DFT results

| Formula | Symmetry | Case | Functional | Remark | Result | lab value |
|---|---|---|---|---|---|---|
| diamond cubic Si | Fd-3m | interstitial Zr, in its lowest form at each charge | HSE06 | the spin is unsure | transition level above valence band (+2/+1) 0.27 eV; pressure coefficient of the transition level's height above the valence band (+2/+1) -13 meV/GPa; pressure coefficient of the transition level's depth below the conduction band (+2/+1) -4 meV/GPa | Si (Fd-3m): defect level above the valence band 0.32 eV (single crystal, for Zr, double donor, interstitial, DLTS) |
| 180° domain wall on the (21-30) plane in wurtzite AlP | - | kinked IDB*, kink spacing 2½ cells, migrating by kink motion, -3% biaxial strain perpendicular to the polar axis | HSE06 on r2SCAN+rVV10 geometries | not checked against measurements; small changes of the gap are unreliable | theoretical band gap (of a single domain, on the supercell's k-mesh) 2.54 eV; theoretical band gap (with the walls, on the supercell's k-mesh) 2.59 eV; valence band edge relative to a single domain's -0.03 eV; conduction band edge relative to a single domain's 0.02 eV | - |
| freestanding (100)-oriented antipolar Pbca HfO<sub>2</sub> thin film with a thickness of 3 cation layers | - | Miller indices referred to a 10.0 × 5.2 × 5.0 Å cell, clean surface | r2SCAN+rVV10 | not checked against measurements; it may have no barrier to the lower form; only metastable | effective coordination number in cation layer 1 (counted from the face with the higher vacuum level) 4.4; effective coordination number in cation layer 2 (counted from the face with the higher vacuum level) 6.7; effective coordination number in cation layer 3 (counted from the face with the higher vacuum level) 5.3 | - |
| gas-phase reaction AlMeCl2(NHMe2) → AlMeCl2 + HNMe2 | - | - | a collision-limit estimate on CCSD(T)//PBE0-D3(BJ) | not checked against measurements | log10 of an upper bound on the high-pressure rate constant in s⁻¹ (200 °C) 1.3; log10 of an upper bound on the high-pressure rate constant in s⁻¹ (300 °C) 4.3; log10 of an upper bound on the high-pressure rate constant in s⁻¹ (400 °C) 6.4 | - |
| the gas-phase dissociative electron attachment e⁻ + SiClBrI → SiClI + Br⁻ | - | - | r2SCAN-D4//ωB97X-D3(BJ) | not checked against measurements | thermochemical threshold energy at 0 K -0.80 eV | - |
| wurtzite Al<sub>0.67</sub>Sc<sub>0.33</sub>N doped with 8.33% La on the cation sites | - | (0001) film, -2% biaxial strain, one Al<sub>28</sub>Sc<sub>16</sub>La<sub>4</sub>N<sub>48</sub> SQS | PBEsol | the same calculation in r2SCAN+rVV10 missed its lab check | optical permittivity perpendicular to c 5.99; optical permittivity along c 6.12 | - |
| As<sub>2</sub>Se<sub>3</sub> | No. 12 | Cl at an interstitial site (Cl<sub>i</sub>), each chemical potential set to the energy per atom of the pure element | rev-vdW-DF2 with HSE06 band edges | a lower state may be missing; not converged with the cell's size; not checked against measurements | formation energy with Fermi level in mid gap 0.70 eV; most stable charge with Fermi level in mid gap 1 e | - |
| hexagonal La<sub>2</sub>O<sub>3</sub> | No. 164 | oxygen divacancy (V<sub>O</sub>–V<sub>O</sub>), charge -3, spin 3/2, on the O site with 4 La at a mean 2.39 Å and the O site with 4 La at a mean 2.39 Å, about C2h symmetry, nucleus: O with 4 La at 2.34 to 2.44 Å, 4.65 Å from the atom with the most spin, mean of 4 alike | HSE06 | the ground state is unsure; the sign means little, as η is near 1 | quadrupole coupling eQVzz/h of ¹⁷O -0.55 MHz; field-gradient asymmetry η 1 | - |
| 3C-SiC (F-43m) with Te on 6.25% of the Si sites (3.0×10²¹ cm⁻³) | - | periodic array of neutral dopants, at the undoped r2SCAN lattice, no spin-orbit coupling | HSE06 on r2SCAN geometries | this method missed its lab check | optical effective mass (undoped host with as many electrons in rigid bands) 0.452 m_e; unscreened plasma energy (undoped host with as many electrons in rigid bands) 4.29 eV | - |
| pair of neutral Li and Ca atoms in vacuum | - | minimum-energy electronic state among those found | scalar-relativistic r2SCAN | - | highest occupied orbital energy (0.07 Å apart) -3.72 eV; highest occupied orbital energy (0.1 Å apart) -3.31 eV; highest occupied orbital energy (0.125 Å apart) -3.52 eV; highest occupied orbital energy (0.15 Å apart) -3.47 eV; highest occupied orbital energy (0.2 Å apart) -3.41 eV; highest occupied orbital energy (0.25 Å apart) -3.35 eV | - |
| Ga<sub>2</sub>O<sub>3</sub> in the amorphous state | - | O atom (bonded to 3 Ga; to 4 Ga without the defect; 3.40 Å from the defect) at interstitial H (charge -1; as a hydroxyl; nearest metals Ga at 2.4 Å, Ga at 2.4 Å, Ga at 2.8 Å, Ga at 3.0 Å and Ga at 3.3 Å) | r²SCAN | not checked against measurements; a learned potential made the glass; metals trap two of the electrons, and in HSE06 such forms are almost never as stable as charge +1; includes a lasting rearrangement of the glass; without the cell's charged background, about 0.2 eV higher per unit of positive charge; with the core hole its sign may differ | initial-state O 1s binding-energy shift (relative to its element's mean in the defect-free film) 0.39 eV; initial-state O 1s binding-energy shift (relative to the same atom without the defect) -0.28 eV | - |
| CH<sub>3</sub>CH adsorbed on the Si-terminated NiSi<sub>2</sub>(111) surface | - | - | r2SCAN+rVV10//rev-vdW-DF2 | the same calculation in rev-vdW-DF2 missed its lab check | formation energy (against CH4(g) and H2(g)) 1.83 eV | - |
| gadolinium-doped ZrO<sub>2</sub> in the polar Pca2_1 phase, Gd on 6.25% of cation sites with compensating V_O on 1.56% of O sites | - | (001) film, -1% biaxial strain, one Zr<sub>30</sub>Gd<sub>2</sub>O<sub>63</sub> SQS | r²SCAN | not checked against measurements | mean static permittivity (at fixed strain) 26.7; static permittivity normal to the film (at fixed strain) 32.4; mean optical permittivity 4.96; static permittivity along the long axis a (at fixed strain) 21.1; static permittivity along b (at fixed strain) 26.7; static permittivity along the polar axis c (at fixed strain) 32.4 | - |
| Mo(PF<sub>3</sub>)<sub>2</sub> adsorbed on the Si-terminated Mo<sub>3</sub>Si(110) surface | - | - | r2SCAN+rVV10//rev-vdW-DF2 | the same calculation in rev-vdW-DF2 missed its lab check | formation energy (against Mo(s), HF(g), PH3(g) and H2(g)) -4.99 eV | - |
| initially clean β-Si<sub>3</sub>N<sub>4</sub>(10-10) with 2.3 N/nm² replaced by F (3 F per N) | - | 1.32 nm² surface cell | r2SCAN+rVV10 | a rebuilt layer, which a real surface needn't reach | highest occupied level of the slab's upper half (relative to vacuum) -7.39 eV; lowest unoccupied level of the slab's upper half (relative to vacuum) -2.94 eV | - |
| N-substituted o-HfO<sub>2</sub> (Pca2₁, polar) with N on 3.12% of anion sites and compensating vacancies on 1.56% of O sites | - | (111) thin film biaxially strained by -2%, Hf<sub>32</sub>O<sub>61</sub>N<sub>2</sub> simulation cell, single-domain state, x_1 along the long axis, x_3 along P measured from fluorite | r2SCAN+rVV10 | not checked against measurements | elastic constant C11 451 GPa; elastic constant C22 428 GPa; elastic constant C33 426 GPa; elastic constant C23 150 GPa; elastic constant C13 145 GPa; elastic constant C12 187 GPa | - |